{"formula": "beta-Si3N4", "case": "Os_Si defect, spin state with total moment 2 μB for defect charge -4 and 1 μB for defect charge -5, metastable form of the defect at charge -5", "xc": "DFT-HSE06", "remark": "one charge is never the lowest (negative U); the spin is unsure; an unsure charge correction; such values missed their lab check", "Franck–Condon shift d_FC in charge state -4, from the geometry of charge state -5 [eV]": 0.90, "electron–phonon coupling strength (Huang–Rhys factor) in charge state -4, from the geometry of charge state -5": 29, "effective phonon energy at charge -4, -4/-5 configuration coordinate [meV]": 26, "Franck–Condon shift d_FC in charge state -5, from the geometry of charge state -4 [eV]": 1.14, "electron–phonon coupling strength (Huang–Rhys factor) in charge state -5, from the geometry of charge state -4": 34, "effective phonon energy at charge -5, -4/-5 configuration coordinate [meV]": 29}
{"formula": "4H-SiC", "sg": "P63mc", "case": "Ca on Si's site, on the quasi-cubic site of Si, net spin 1 μB at charge -1 and 0 μB at charge -2", "xc": "DFT-HSE06", "remark": "such values missed their lab check", "Franck–Condon shift d_FC in charge state -1, from the geometry of charge state -2 [eV]": 0.40, "electron–phonon coupling strength (Huang–Rhys factor) in charge state -1, from the geometry of charge state -2": 7.5, "effective phonon energy at charge -1, -1/-2 configuration coordinate [meV]": 46, "Franck–Condon shift d_FC in charge state -2, from the geometry of charge state -1 [eV]": 0.46, "electron–phonon coupling strength (Huang–Rhys factor) in charge state -2, from the geometry of charge state -1": 8.3, "effective phonon energy at charge -2, -1/-2 configuration coordinate [meV]": 49}
{"formula": "low quartz (SiO2)", "case": "C_O defect, total magnetic moment 2 μB for q = 0 and 1 μB for q = -1", "xc": "HISS", "remark": "such values missed their lab check", "Franck–Condon shift d_FC in charge state 0, from the geometry of charge state -1 [eV]": 1.35, "electron–phonon coupling strength (Huang–Rhys factor) in charge state 0, from the geometry of charge state -1": 26, "effective phonon energy at charge 0, 0/-1 configuration coordinate [meV]": 44, "Franck–Condon shift d_FC in charge state -1, from the geometry of charge state 0 [eV]": 1.33, "electron–phonon coupling strength (Huang–Rhys factor) in charge state -1, from the geometry of charge state 0": 26, "effective phonon energy at charge -1, 0/-1 configuration coordinate [meV]": 43}
{"formula": "diamond cubic Si", "sg": "Fd-3m", "case": "Mo on Si's site, net spin 2 μB at charge 0 and 1 μB at charge -1", "xc": "DFT-HSE06", "remark": "such values missed their lab check", "Franck–Condon shift d_FC in charge state 0, from the geometry of charge state -1 [eV]": 0.06, "electron–phonon coupling strength (Huang–Rhys factor) in charge state 0, from the geometry of charge state -1": 1.8, "effective phonon energy at charge 0, 0/-1 configuration coordinate [meV]": 35, "Franck–Condon shift d_FC in charge state -1, from the geometry of charge state 0 [eV]": 0.06, "electron–phonon coupling strength (Huang–Rhys factor) in charge state -1, from the geometry of charge state 0": 1.8, "effective phonon energy at charge -1, 0/-1 configuration coordinate [meV]": 35}
{"formula": "wurtzite GaN", "case": "Sb_N defect, total magnetic moment 2 μB for q = +2 and 1 μB for q = +1", "xc": "DFT-r2SCAN", "remark": "the spin is unsure; such values missed their lab check", "Franck–Condon shift d_FC in charge state +2, from the geometry of charge state +1 [eV]": 0.37, "electron–phonon coupling strength (Huang–Rhys factor) in charge state +2, from the geometry of charge state +1": 9.5, "effective phonon energy at charge +2, +2/+1 configuration coordinate [meV]": 29, "Franck–Condon shift d_FC in charge state +1, from the geometry of charge state +2 [eV]": 0.44, "electron–phonon coupling strength (Huang–Rhys factor) in charge state +1, from the geometry of charge state +2": 10, "effective phonon energy at charge +1, +2/+1 configuration coordinate [meV]": 33}
{"formula": "monoclinic HfO2", "case": "Ti_i defect, total magnetic moment 0 μB for q = 0 and 1 μB for q = -1", "xc": "DD-r2SCAN", "remark": "the spin is unsure; a lower electronic state was found; from an extrapolated curve; such values missed their lab check", "Franck–Condon shift d_FC in charge state -1, from the geometry of charge state 0 [eV]": 1.12, "electron–phonon coupling strength (Huang–Rhys factor) in charge state -1, from the geometry of charge state 0": 40}
{"formula": "beta-Ga2O3", "case": "N_O defect, on O bonded to 3 Ga at 1.87 Å on average, magnetization 1 μB per cell at charge 0 and 0 μB per cell at charge -1, not the lowest-energy form at charge -1", "xc": "HISS", "remark": "such values missed their lab check", "Franck–Condon shift d_FC in charge state 0, from the geometry of charge state -1 [eV]": 1.17, "electron–phonon coupling strength (Huang–Rhys factor) in charge state 0, from the geometry of charge state -1": 25, "effective phonon energy at charge 0, 0/-1 configuration coordinate [meV]": 42, "Franck–Condon shift d_FC in charge state -1, from the geometry of charge state 0 [eV]": 1.20, "electron–phonon coupling strength (Huang–Rhys factor) in charge state -1, from the geometry of charge state 0": 24, "effective phonon energy at charge -1, 0/-1 configuration coordinate [meV]": 44}